Computed values

[r²SCAN+U] MgFeAlCr3O8 (space group P1): shear modulus = 80.1 GPa, tensile modulus = 211 GPa, lateral contraction ratio ν = 0.32, D_calc = 4.53 g/cm3, B = 192 GPa, elastic anisotropy index Aᵁ = 0.67
[HSE06] sodium barium protactinium sulfide Na3Ba2PaS6 (space group C2/m): calculated Eg (direct) = 3.25 eV, calculated electronic band gap Eg with SOC included = 3.17 eV, calculated minimum direct band gap with spin-orbit coupling = 3.18 eV
[r²SCAN] NiPu2O8 (space group C2/m): volume magnetization μ0M = 0.35 T
[r²SCAN] Hf-Zr-Ti-In compound HfZrTiIn (space group P4/nmm): indium 5s occupation number per atom = 1.1, mean energy of the filled indium 5s states measured from the Fermi level = -6.32 eV, indium 5p occupation number per atom = 2.6, mean energy of the filled indium 5p states measured from the Fermi level = -2.48 eV